Computed values

clean NiAl(110), surface Al atom (bonded to 6 Ni and 2 Al, and to N of the adsorbate; 0.2 Å above the adsorbate-free surface's top heavy atom) beside intact adsorbed pyridine, θ = 1.08 nm⁻²; r²SCAN ΔSCF on r²SCAN+rVV10 geometries (remark: its lab check passed, but had no case like this; its calibration, in a metal, may not carry over); Al 2p3/2 binding energy (referenced to the Fermi level, calibrated to one measured line) 72.73 eV
amorphous InGaZnO4 generated with a cooling rate of 3 K/ps, 11 non-hydroxyl O atoms (those within 4 Å of the defect) at interstitial H (charge -1; as a hydroxyl; nearest metals Ga at 2.2 Å, In at 2.5 Å, Zn at 2.6 Å, Ga at 2.7 Å and Ga at 2.8 Å); r2SCAN (remark: not checked against measurements; a learned potential made the glass; it may ionize in a larger cell; metals trap two of the electrons, and in HSE06 such forms are almost never as stable as charge +1; includes a lasting rearrangement of the glass; without the cell's charged background, about 0.2 eV higher per unit of positive charge); average initial-state O 1s core-level binding energy shift relative to the same atoms in the defect-free structure 0.04 eV
pristine Ru(0001) compared to a-Ta2O5 with a surface OH density of 4.7 per nm², initial uptake of bis(2,4-dimethylpentadienyl)ruthenium with no inhibitor, partial pressure of the precursor: 10 Pa; transition-state theory on optB88-vdW//r²SCAN+rVV10 (no better than guessing on published processes) (remark: r2SCAN+rVV10 missed its lab check on sticking probabilities; first steps on ideal surfaces, not a film's selectivity; one patch of a glass that a learned potential made; the slab has a lower form; this approach missed its lab check on selectivity; uptake on Ru(0001) may be too high; uptake on Ta2O5 may be too high); decadic logarithm of the uptake rate ratio r(Ru(0001))/r(Ta2O5) at 150 °C 0.0; decadic logarithm of the uptake rate ratio r(Ru(0001))/r(Ta2O5) at 250 °C 0.0; decadic logarithm of the uptake rate ratio r(Ru(0001))/r(Ta2O5) at 350 °C 0.0
Mo(110) slab with a p(2×1) array of O adatoms in threefold-coordinated hollows (½ monolayer), F atom (bonded to Hf, and to Mo of the surface; one of 2 alike) of intact adsorbed HfF4, θ = 0.89 nm⁻²; r²SCAN+rVV10; bond distance R(F–Hf) 2.00 Å; F(adsorbate)-Mo(surface) bond distance 2.49 Å; z coordinate relative to the highest non-hydrogen atom of the slab without adsorbate 1.2 Å
tetragonal LaPt2Ge2; r2SCAN; length of lattice vector a 4.421 Å; unit-cell parameter c 9.967 Å
a shorted capacitor of wurtzite Al0.67Sc0.33N (0001) between Al(111) electrodes, 8 cation planes thick, ordered alloy with zigzag chains of the rarer cation, fcc Al strained to fit the film, abrupt single-domain model, with 1/3 N added for each outermost cation at its top interface, polarized toward the top interface; HSE06 band edges on the r²SCAN+rVV10 line-up (remark: this method missed its lab check; an electrode reconstructed); electron SBH at the interface on the tail side of the polarization vector 1.19 eV; n-type SBH (polarization into the interface) 1.20 eV; hole barrier height for polarization directed away from the interface 3.03 eV; φ_Bp at the interface where P points from the film into the electrode 3.02 eV
wurtzite GaN (space group P63mc), molybdenum substitutional on gallium (MoGa), total magnetic moment 0 μB for q = +3 and 1 μB for q = +2; HISS (remark: such values missed their lab check); vertical optical emission energy, conduction band to defect, charge +3 before capture 2.36 eV; vertical optical ionization energy, electron to the conduction band, initial charge state +2 3.80 eV; vertical photoluminescence energy for hole capture at charge +2 0.26 eV; vertical hole photoionization energy of the defect in charge state +3 1.69 eV
TS(MoO2Br2 + SiH4 → Mo(SiH3O)(OH)Br2, gas-phase addition), on the singlet potential energy surface; ωB97X-D3(BJ); imaginary-mode wavenumber (magnitude) 1414 1/cm; d(Mo–Si) of the additional bond between the reactants 3.34 Å; MBO(Mo–Si) for the additional bond between reactants 1 and 2 0.26; d(Mo–H) of the additional bond between the reactants 2.37 Å; MBO(Mo–H) for the additional bond between reactants 1 and 2 0.15; total Hirshfeld charge of the reactant 1 fragment -0.05 e
diamond cubic Si (space group Fd-3m), Tc on Si's site, charge 0, spin 1/2, about D2d symmetry, nucleus: Si with 4 Si at 2.35 to 2.36 Å, 3.86 Å from the atom with the most spin, mean of 4 alike; HSE06; spin density integrated over the atom's Voronoi cell 0.018 electrons; atomic s spin population ρ_s (PAW sphere) 0.003 electrons; PAW-sphere p spin population of the atom 0.008 electrons
gas-phase dissociative attachment (e + Rh(CO)2 → CO + Rh(CO)⁻); r²SCAN-D4//ωB97X-D3(BJ) (remark: not checked against measurements); 0 K thermochemical threshold energy 0.51 eV
monoclinic HfO2 (space group P21/c), interstitial B, charge +2, spin 1/2, about C1 symmetry, nucleus: Hf with 7 O at 2.05 to 2.27 Å, 2.91 Å from the atom with the most spin; DD-PBE0 on HSE06 geometries (remark: this charge is never the stable one; the isotropic part lacks core polarization); ¹⁷⁷Hf Fermi contact hyperfine interaction 21.6 MHz; ¹⁷⁷Hf dipolar HFC A_dip (A∥ = A_iso + 2A_dip) 5.85 MHz
CH2NH adsorbed on Mo/Si-terminated tetragonal MoSi2(110); rev-vdW-DF2; change in zero-point vibrational energy (ZPVE) upon adsorption 0.06 eV; q_ads (Bader) -1.36 e; adsorption-induced work function shift Δφ for a surface area of 1.25 nm² per adsorbate -0.38 eV; largest harmonic frequency of the adsorbed species 3331 1/cm